Calculated properties

amorphous InGaZnO4, Zn atom (bonded to 4 O; 3.12 Å from the defect) at an O vacancy (charge 0; the missing O was bonded to 2 In and 1 Zn; nearest metals Zn at 1.7 Å, In at 1.8 Å, In at 2.2 Å, Zn at 2.7 Å and Zn at 3.1 Å)
functional: HSE06 on r2SCAN geometries
remark: such values missed their lab check; a learned potential made the glass
C_Q (e²qQ/h) of ⁶⁷Zn: -35.4 MHz

a-GaZnO (Ga:Zn = 1:2), Zn atom (with a share of the trapped electrons; neighbours O at 1.98, 2.04 and 2.04 Å; nearest metal Zn at 2.49 Å; 1.51 Å from the defect) at an O vacancy (charge 0; the missing O was bonded to 4 Zn; nearest metals Zn at 1.5 Å, Zn at 1.5 Å, Zn at 1.8 Å, Ga at 2.9 Å and Zn at 3.0 Å)
functional: LAK on r2SCAN geometries
remark: such values missed their lab check; a learned potential made the glass
C_Q (e²qQ/h) of ⁶⁷Zn: 9.0 MHz
electric field gradient asymmetry parameter: 0.54

amorphous In-Zn oxide (In:Zn = 1:5), Zn atom (bonded to 4 O; 2.53 Å from the defect) at interstitial H (charge +1; as a hydroxyl; nearest metals Zn at 2.4 Å, Zn at 2.5 Å, Zn at 2.5 Å, Zn at 2.6 Å and Zn at 2.7 Å)
functional: r²SCAN
remark: such values missed their lab check; a learned potential made the glass; includes a lasting rearrangement of the glass
C_Q (e²qQ/h) of ⁶⁷Zn: -19.9 MHz
electric field gradient asymmetry parameter: 0.48

amorphous In-Zn oxide (In:Zn = 1:2), Zn atom (bonded to 4 O; 3.55 Å from the defect) at an O vacancy holding one H (charge +1; as H on metal; the missing O was bonded to 2 In and 2 Zn; nearest metals Zn at 2.0 Å, Zn at 2.1 Å, In at 2.1 Å, In at 2.4 Å and Zn at 3.4 Å)
functional: LAK on r2SCAN geometries
remark: such values missed their lab check; a learned potential made the glass; the sign means little, as η is near 1
C_Q (e²qQ/h) of ⁶⁷Zn: 20.3 MHz

amorphous oxide with a metal composition of In:Ga:Zn = 2:1:2, Zn atom (bonded to 5 O at 2.05 to 2.20 Å), defect-free, quenched sample 2
functional: LAK on r2SCAN geometries
remark: such values missed their lab check; a learned potential made the glass
C_Q (e²qQ/h) of ⁶⁷Zn: -18.4 MHz

amorphous oxide with a metal composition of In:Ga:Zn = 4:2:3, Zn atom (bonded to 4 O at 1.93 to 2.11 Å), defect-free, quenched sample 6
functional: r²SCAN
remark: such values missed their lab check; a learned potential made the glass
C_Q (e²qQ/h) of ⁶⁷Zn: 24.3 MHz
electric field gradient asymmetry parameter: 0.87

amorphous In-Ga-Zn oxide (In:Ga:Zn = 2:1:1), Zn atom (bonded to 4 O at 1.89 to 2.16 Å), defect-free, quenched sample 1
functional: LAK on r2SCAN geometries
remark: such values missed their lab check; a learned potential made the glass
C_Q (e²qQ/h) of ⁶⁷Zn: 49.0 MHz

amorphous oxide with a metal composition of In:Ga:Zn = 1:1:2, Zn atom (bonded to 4 O at 1.91 to 1.99 Å), defect-free, quenched sample 1
functional: r²SCAN
remark: such values missed their lab check; a learned potential made the glass
C_Q (e²qQ/h) of ⁶⁷Zn: 23.2 MHz
electric field gradient asymmetry parameter: 0.17

amorphous oxide with a metal composition of In:Ga:Zn = 5:1:6, Zn atom (bonded to 3 O and 1 H; to 4 O without the defect; 1.74 Å from the defect) at interstitial H (charge -1; as H on metal; nearest metals Zn at 1.7 Å, Zn at 1.7 Å, Zn at 1.8 Å, In at 2.9 Å and Zn at 3.3 Å)
functional: LAK on r2SCAN geometries
remark: such values missed their lab check; a learned potential made the glass; usually not the lowest form at this charge; includes a lasting rearrangement of the glass
C_Q (e²qQ/h) of ⁶⁷Zn: 23.8 MHz

amorphous In-Ga-Zn oxide (In:Ga:Zn = 1:3:6), Zn atom (bonded to 5 O at 1.90 to 2.48 Å), defect-free, quenched sample 1
functional: LAK on r2SCAN geometries
remark: such values missed their lab check; a learned potential made the glass; the sign means little, as η is near 1
C_Q (e²qQ/h) of ⁶⁷Zn: 14.1 MHz

amorphous In-Ga-Zn oxide (In:Ga:Zn = 2:1:3), Zn atom (bonded to 2 O; to 3 O without the defect; 2.26 Å from the defect) at an O vacancy (charge 0; the missing O was bonded to 1 In and 2 Zn; nearest metals In at 1.2 Å, Zn at 2.3 Å, Zn at 2.4 Å, In at 3.0 Å and Zn at 3.1 Å)
functional: LAK on r2SCAN geometries
remark: such values missed their lab check; a learned potential made the glass; includes a lasting rearrangement of the glass
C_Q (e²qQ/h) of ⁶⁷Zn: 47.1 MHz

amorphous oxide with a metal composition of In:Ga:Zn = 4:1:1, Zn atom (bonded to 4 O at 1.97 to 2.02 Å), defect-free, quenched sample 1
functional: r2SCAN with semicore states
remark: such values missed their lab check; a learned potential made the glass
C_Q (e²qQ/h) of ⁶⁷Zn: -11.9 MHz

amorphous oxide with a metal composition of In:Ga:Zn = 1:3:2, Zn atom (bonded to 4 O; 3.65 Å from the defect) at interstitial H (charge +1; as a hydroxyl; nearest metals Zn at 2.2 Å, Zn at 2.4 Å, Ga at 2.4 Å, Zn at 2.5 Å and Zn at 2.5 Å)
functional: LAK on r2SCAN geometries
remark: such values missed their lab check; a learned potential made the glass
C_Q (e²qQ/h) of ⁶⁷Zn: 21.5 MHz

a-GaZnO (Ga:Zn = 1:1), Zn atom (bonded to 4 O at 1.90 to 2.08 Å), defect-free, quenched sample 2
functional: r2SCAN with semicore states
remark: such values missed their lab check; a learned potential made the glass; the sign means little, as η is near 1
C_Q (e²qQ/h) of ⁶⁷Zn: -24.7 MHz

a-InZnO (In:Zn = 1:3), Zn atom (bonded to 4 O at 1.90 to 2.08 Å), defect-free, quenched sample 2
functional: LAK on r2SCAN geometries
remark: such values missed their lab check; a learned potential made the glass
C_Q (e²qQ/h) of ⁶⁷Zn: -28.2 MHz

amorphous oxide with a metal composition of In:Ga:Zn = 1:1:4, Zn atom (bonded to 4 O; 2.71 Å from the defect) at an O vacancy holding one H (charge -1; as H on metal; the missing O was bonded to 4 Zn; nearest metals Zn at 1.5 Å, Zn at 1.7 Å, In at 2.1 Å, Zn at 2.7 Å and Zn at 3.3 Å)
functional: HSE06 on r2SCAN geometries
remark: such values missed their lab check; a learned potential made the glass; it may ionize in a larger cell; metals trap two of the electrons, and in HSE06 such forms are almost never as stable as charge +1
C_Q (e²qQ/h) of ⁶⁷Zn: 28.3 MHz